With r2SCAN+rVV10, we obtain for the band of the Si-H stretch of SiH bonded to two Ge and Si (one mode per cell) at the reacting site after the step PH3(g) → PH2* + H* (at the two atoms of one dimer (bare Si and bare Si)) on clean Si0.25Ge0.75(001)-2×1 (2.5 nm² cell) (remark: not checked against measurements; the product may have lower forms) an out-of-plane IR intensity per cell of 13 km/mol.
Calculations on CCHCHCHCCC adsorbed on the Al/Ru termination of RuAl(110) with rev-vdW-DF2 (remark: this method missed its lab check) yield a formation energy with CH4(g) and H2(g) as reference states of 8.13 eV.